Simulation summary

| Crystal | Symmetry | Case | Functional | Remark | Result |
|---|---|---|---|---|---|
| reaction Cu(hfac)(cod)* → Cu(cyclo[CCH2CH2CHCHCH2CH2CH])(hfac)* + H* on Al-terminated θ-CuAl2(001) | - | cod: 1,5-cyclooctadiene, hfac: hexafluoroacetylacetonate | rev-vdW-DF2 | this method puts whole depositions too far uphill; a bond is so stretched that an adsorbate may be little more than its pieces; the surface itself rearranges | Δ$_{r}$E for separately adsorbed species -0.32 eV |
| tetragonal (P42/nmc) Hf0.5Zr0.5O2 with C on 3.12% of the anion sites and compensating vacancies on 3.12% of the O sites | - | stress-free, one quasi-random Hf16Zr16C2O60 cell | r2SCAN meta-GGA | the same calculation in r2SCAN+rVV10 missed its lab check; the tetragonal cell is distorted, and is tetragonal only on average | mean strain-clamped static permittivity, electronic plus ionic 45.7; smallest principal component of the clamped static dielectric tensor 21.9; middle eigenvalue of the static dielectric tensor at fixed strain 48.9; largest principal static dielectric constant at fixed strain 66.4 |
| one Cl atom on unsupported monolayer graphene containing a six-atom ring vacancy with substitutional N at its 6 edge sites | - | - | r2SCAN+rVV10 | barely checked against measurements | ΔE vs a pristine-sheet adatom (deepest site) 0.30 eV |
| amorphous InGaZnO_x (In/Ga/Zn molar ratio 5/1/6) | - | O atom (bonded to 2 In and 2 Zn at 1.97 to 2.19 Å), pristine structure from quench run 6 | r2SCAN with semicore states | such values missed their lab check; a learned potential made the glass; the sign means little, as η is near 1 | ¹⁷O quadrupole coupling constant (C_Q) -2.50 MHz |
| the intermediate in the aqueous oxidation of the Si-H bond of Si(GeH3)3-H (a cluster model of SiGe) by H2O2 with NH3 | - | 3 further explicit waters, etchant at 1 mol/L, its parts already together, multistep oxidation; at this point: adduct | ωB97M-V/SMD//B3LYP-D4 | - | Wiberg bond index of the Si–H bond to the leaving group 0.90; IAO charge on the central Si atom 0.46 e; net atomic charge of the leaving H from IAO population analysis -0.15 e; Wiberg index of the Si–O bond just formed 0.37 |
| amorphous InGaZnO_x (In/Ga/Zn molar ratio 1/1/2) | - | O atom (neighbours Ga at 1.91 Å (which has 4 O), Ga at 1.98 Å (4 O), In at 2.19 Å (5 O), In at 2.26 Å (6 O); 2.0 Å from the defect) at an O vacancy (charge +2; the missing O was bonded to 1 In and 2 Ga; nearest metals Ga at 1.8 Å, In at 2.4 Å, Ga at 2.7 Å, Ga at 3.2 Å and In at 3.6 Å) | r2SCAN with half a core hole | such values missed their lab check; a learned potential made the glass | shift in the O K-edge absorption threshold with respect to the same atom without the defect 0.04 eV; O K-edge absorption centroid shift relative to the same atom without the defect -0.05 eV |
| amorphous Al$_{2}$O$_{3}$ capped with amorphous ZrO$_{2}$ | - | Al atom (bonded to 3 O at 1.86 to 1.90 Å and 1 Zr at 3.03 Å; 1.7 Å from the defect's centre; 1.7 Å into the amorphous Al2O3 from the interface) at an O vacancy (charge -1; spin moment 1 μB; 0.1 Å into the amorphous Al2O3 from the interface) in a stack | PBEsol ΔSCF on HSE06 geometries | atoms' shifts narrowly missed their lab check; one small model of the interface; the mean of any spin-split line; the frozen core made Al's shifts 12% off in test molecules | Al 2p chemical shift relative to the same atom in the absence of the defect -1.38 eV |
| Si-O bond cleavage in Si(C(CH$_{3}$)$_{3}$)(OH)$_{2}$-OSiH$_{3}$ by H$_{3}$PO$_{4}$ in aqueous solution (low-k film or silane monolayer cluster model) | - | associative attack at 1 molar etchant, with 3 more water molecules included explicitly | ωB97M-V/C-PCM//B3LYP-D4 | this method missed its lab check; the change with temperature is unreliable | log10 of the Eyring rate constant per bond (s⁻¹) at 80 °C and 1 M etchant -4.3; log10 of the Eyring rate constant per bond (s⁻¹) at 160 °C and 1 M etchant -3.2 |
| near-interface In_Hf in an a-HfO$_{2}$/a-InGaZn$_{4}$O$_{7}$ stack | - | 8-coordinated site (all O) in amorphous HfO$_{2}$, 2.0 Å away from interface 2 | HSE06 hybrid DFT | one site in one model; includes a wider rearrangement of the stack; involves a charge at which the stack's own anions bond to each other; not converged with the cell's size; this method missed its lab check | effective correlation energy U for defect charge q = 0 0.41 eV |
| the reaction Si3H8* → SiH3SiH2SiH2* + H* on Ni/Si-terminated NiSi(010) (axes b < a < c) | - | - | harmonic transition-state theory on RPBE//rev-vdW-DF2 | an adsorbate has partly split; the barrier may be too low, as DFT didn't follow the whole path | log10 k$_{b}$ (s⁻¹ per site, unit coverages) at 300 °C 5.3 |
| (001)-oriented anatase TiO$_{2}$ after surface hydroxylation (4.7 × 10¹⁴ terminal OH groups/cm²) | - | O atom (in CH3O3S; bonded to S; accepting an H bond from O) of reacted MeSO3H (split into CH3O3S (on Ti) and H (on O)), coverage 0.78 × 10¹⁴ cm⁻² | r2SCAN ΔSCF on r2SCAN+rVV10 geometries | its lab check passed, but had no case like this; the real surface's full reconstruction is left out; other products may be lower | O 1s BE (vs. E$_{vac}$ of the adsorbate-free surface, one-point calibration to experiment) 537.74 eV; O 1s binding energy shift relative to the substrate peak 2.09 eV; O 1s BE shift from the substrate line (initial-state part only) 0.24 eV; screening component of the substrate-referenced oxygen 1s binding-energy shift 1.85 eV |
| pristine TiC(100) | - | ordered monolayer of the thiol C10H5F17S (R-SH → RS* + ½ H2, R = 1H,1H,2H,2H-perfluorodecyl), Γ = 2.68 molecules nm⁻², 1/cell | rev-vdW-DF2 | this kind of calculation missed its lab check; such tilts were far too large | tail-group tilt (from surface normal) 49 ° |
| thermal ALD of TiSi on Si-terminated TiSi(210) (axes b < c < a) from Ti(CH3)2Cp2, then SiH3N(CH3)2 | - | doses: 10 Pa for 2 s then 100 Pa for 10 s, with 5 s purges | a mean-field microkinetic model on optB88-vdW//rev-vdW-DF2 (worse than guessing on published processes) | this model missed its lab check; growth from the precursor alone may be false; the model has no sink for the precursor's carbon, so any that stays limits growth; no growth of TiSi, with solid SiC favoured; that may be false, as this functional puts deposition too far uphill | net Si gain per ALD cycle at a substrate temperature of 100 °C 0.00 atoms/nm²; net Ti gain per ALD cycle at a substrate temperature of 100 °C 0.00 atoms/nm²; net Si gain per ALD cycle at a substrate temperature of 200 °C 0.00 atoms/nm²; net Ti gain per ALD cycle at a substrate temperature of 200 °C 0.00 atoms/nm² |
| ordered Hf$_{0.5}$Zr$_{0.5}$O$_{2}$ | Pc | substitutional nitrogen impurity at the oxygen site complexed with a substitutional titanium impurity at the hafnium site, polar orthorhombic phase, Hf and Zr in alternate (001) planes, charge -1, on the O site with 2 Hf at 2.12 to 2.24 Å and 2 Zr at 2.15 to 2.26 Å, atom: Hf with 6 O at 2.08 to 2.27 Å and 1 N at 2.23 Å, 2.2 Å from the defect | r2SCAN meta-GGA | - | ground-state partial charge on hafnium from Bader analysis 2.62 e; Hf Bader charge variation ΔQ with respect to the perfect lattice -0.04 e |
| 4H-SiC | P6$_{3}$mc | substitutional gallium impurity at the carbon site, 4H polytype, hexagonal (h) C site, neutral, 1 unpaired electron(s), 1e20 defects/cm³, 300 K, relaxation-time approximation | HSE06 (partly with r2SCAN force constants) + T-matrix and Boltzmann transport | the same calculation in r2SCAN missed its lab check; leaves out scattering by the defect's spin or reorientation; rough, as its electronic state depends on the k-points | frequency up to which the spectral thermal conductivity integrates to 50% of κ$_{lat}$ 2.4 THz; phonon MFP Λ at κ$_{cum}$/κ$_{L}$ = 50% 850 nm |
| cluster of 3 Sb atoms on the bare RuO$_{2}$(110) surface | - | lowest-energy isomer identified, without surface reaction | RPBE | the same calculation in r2SCAN+rVV10 missed its lab check; the slab's magnetism may be an artefact | energy gain per atom on clustering of isolated adatoms (positive if clustering is favorable) 0.44 eV; binding energy of one atom to the rest of the adsorbed cluster, relative to an isolated adatom (positive if bound) 0.34 eV; energy released per atom on forming the adsorbed cluster from free gas-phase atoms (positive if exothermic) 2.47 eV |
| GaN in the flat-layer P6_3/mmc-type hexagonal structure (planarity imposed), 33.3% of cation sites occupied by Gd | - | on a wurtzite-phase (0001) template at +1% epitaxial strain, single quasirandom Ga$_{32}$Gd$_{16}$N$_{48}$ supercell | r2SCAN meta-GGA | not checked against measurements | lattice parameter a 3.447 Å; lattice constant c 5.261 Å |
| indium gallium oxide (amorphous, 1 In per 2 Ga) | - | O atom (neighbours Ga at 1.79 Å (which has 4 O), In at 2.02 Å (5 O), In at 2.12 Å (6 O)), no defects, quench #3, broadening = 1 eV, energy calibrated to expt. ZnO peak | r2SCAN with half a core hole | such values missed their lab check; a learned potential made the glass | E$_{onset}$ (O K-edge, σ = 0.25 Mb) 532.22 eV; normalized first moment of the O K-edge XAS spectrum over 528–548 eV 539.08 eV; 1st peak energy in O K-XANES (of 3 peaks) 534.1 eV; position of the 2nd of 3 oxygen K-edge absorption peaks 535.9 eV; energy of the 3rd of 3 peaks in the O K-edge XAS spectrum 539.5 eV |
| a shorted capacitor of polar (Pca21) Hf0.5Zr0.5O2 (001) between W(110) electrodes | - | 8 cation planes thick, ordered alloy, bcc W strained to fit the film, abrupt single-domain model, polarization counted from cubic fluorite, with 1/2 N added for each outermost cation at its top interface, at the top electrode | PBEsol with a finer k-mesh on r2SCAN+rVV10 geometries | the same calculation in r2SCAN+rVV10 missed its lab check; includes any change in the interface's bonding | Δφ$_{Bn}$ on switching P from pointing toward the electrode to pointing away from it -0.23 eV |
| argutite (GeO$_{2}$) | - | substitutional gold impurity at the germanium site, net spin moment: 1 μB for charge 0, 2 μB for charge -1 | r2SCAN + one-dimensional multiphonon theory with HSE06 coupling | other routes probably dominate; such values missed their lab check badly, and real capture can be far faster | σ$_{n}$(T = 300 K) for direct multiphonon capture of an electron at a defect of charge 0 1.9e-20 cm² |
| the reaction CH3CH(CH3)N* → CH3C(CH3)N* + H* on Al-terminated NiAl(100) | - | - | harmonic transition-state theory on r2SCAN+rVV10//rev-vdW-DF2 | the same calculation in rev-vdW-DF2 missed its lab check on barriers | log10 k$_{f}$(200 °C) in s⁻¹ 12.5; log10 k$_{f}$(300 °C) in s⁻¹ 12.5; log10 k$_{f}$(400 °C) in s⁻¹ 12.5; log10 k$_{b}$ (s⁻¹ per site, unit coverages) at 300 °C 6.2 |
| OH-terminated β-Ga$_{2}$O$_{3}$(010) with 5.8 terminal OH/nm² plus 5.8 bridging OH/nm² | - | reaction O-Sn(NMe2)3* + H2O → O-Sn(NMe2)2(OH)* + HNMe2 (co-reactant's ligand exchange; following O-H* + Sn(NMe2)4 → O-Sn(NMe2)3* + HNMe2; the grafted Sn is bonded to one O and one OH of the surface), periodic surface cell, 1.37 nm² | r2SCAN+rVV10 | the reference surface relaxed to a lower form | zero-point vibrational energy (ZPVE) correction to the adsorption energy of the reactant before it reacts 0.12 eV; zero-point energy correction to the reaction energy from the separated reactants to the separated products 0.11 eV |
| m-HfO$_{2}$ | - | substitutional calcium impurity at the hafnium site complexed with a missing oxygen atom, 3-coordinate O site, mean O–Hf bond length 2.08 Å, spin-only moments 1 μB (charge -1) and 0 μB (charge -2), charge -2 in a higher-lying local minimum | r2SCAN meta-GGA | such values missed their lab check | reorganisation energy λ for q = -1, starting at the q = -2 equilibrium geometry 0.87 eV; HR factor, q = -1, starting at the q = -2 geometry 25; ħΩ (charge -1, -1/-2 configuration coordinate) 28 meV; reorganisation energy λ for q = -2, starting at the q = -1 equilibrium geometry 0.78 eV; HR factor, q = -2, starting at the q = -1 geometry 23; ħΩ (charge -2, -1/-2 configuration coordinate) 26 meV |
| F/AlN(0001) at θ = 0.75 F per surface Al | - | surface Al atom (bonded to 3 N and F; 1.8 Å below the adsorbate-free surface's top heavy atom) beside intact adsorbed H2O, coverage 1.00 × 10¹⁴ cm⁻² | HSE06 ΔSCF on r2SCAN+rVV10 geometries | its lab check passed, but had no case like this; the slab has an unscreened polarization field; the slab's own field lowers the top's lines by roughly 0.55 eV against the substrate's; its calibration, in a metal, may not carry over; a bond of the surface opens | Al 2p3/2 BE (vs. E$_{vac}$ of the adsorbate-free surface, one-point calibration to experiment) 81.09 eV |